Task: estimate the RPA@r²SCAN result for Mg2AuAg [Fm-3m] (started as I4/mmm).
Answer: relative energy vs. the Fm-3m polymorph -0.70 meV/atom

Task: estimate the SevenNet-l3i5 (machine-learned potential) result for Rb2O [R-3m].
Answer: relative energy vs. the Fm-3m polymorph -14.71 meV/atom

Q: What does r2SCAN give for AuSbSr2 [Amm2, #38]?
A: The relative energy vs. the Fm-3m polymorph is 41.00 meV/atom.

Q: What does HSE06 give for NbW3 [P4/mmm, #123] (remark: doubtful: it includes the strain energy of another functional's geometry)?
A: The relative energy vs. the Fm-3m polymorph is 5.97 meV/atom.

Task: estimate the RPA@r²SCAN result for PtNiAl2 [I-4m2].
Answer: relative energy vs. the Fm-3m polymorph 44.16 meV/atom

Task: estimate the HISS+SOC result for zirconium monogermanide [Cmcm, #63] (remark: doubtful: it includes the strain energy of another functional's geometry).
Answer: relative energy vs. the Fm-3m polymorph -36.84 meV/atom

Q: What does LDA (VWN) give for Cu3Al [I4/mmm] (remark: doubtful: it includes the strain energy of another functional's geometry)?
A: The relative energy vs. the Fm-3m polymorph is -20.78 meV/atom.

Q: What does rSCAN give for IrSn2 [I4/mcm, #140] (remark: doubtful: it includes the strain energy of another functional's geometry)?
A: The relative energy vs. the Fm-3m polymorph is 107.0 meV/atom.

Q: What does PBEsol+D3(BJ) give for AsAuSr2 [R3m, #160]?
A: The relative energy vs. the Fm-3m polymorph is 203.8 meV/atom.

Q: What does PET-OMat-S (machine-learned potential) give for ordered NiGa0.5Al0.5 [P6_3/mmc, #194]?
A: The relative energy vs. the Fm-3m polymorph is 47.77 meV/atom.

Q: What does HSE06 give for HfGe [P63/mmc] (started as NiAs type) (remark: doubtful: it includes the strain energy of another functional's geometry)?
A: The relative energy vs. the Fm-3m polymorph is 112.3 meV/atom.

Task: estimate the LDA result for AsAuBa2 [R-3m, #166].
Answer: relative energy vs. the Fm-3m polymorph 106.7 meV/atom

Q: What does HSEsol+SOC give for VW3 [P4/mmm, #123] (remark: doubtful: it includes the strain energy of another functional's geometry)?
A: The relative energy vs. the Fm-3m polymorph is 13.08 meV/atom.

Task: estimate the r2SCAN result for AuBa2P [R3m, #160].
Answer: relative energy vs. the Fm-3m polymorph 28.04 meV/atom

Q: What does LDA give for SrHfF6 [Fm-3m] (started as R-3) (remark: doubtful: it includes the strain energy of another functional's geometry)?
A: The relative energy vs. the Fm-3m polymorph is 0.01 meV/atom.

Task: estimate the PBEsol result for LuO6PSr2 [Fm-3m, #225] (started as R-3).
Answer: relative energy vs. the Fm-3m polymorph 0.00 meV/atom

Task: estimate the WC result for AuPSr2 [R-3m, #166] (remark: doubtful: it relaxed to a cell whose proportions differ from the given one's by over 8%).
Answer: relative energy vs. the Fm-3m polymorph 113.3 meV/atom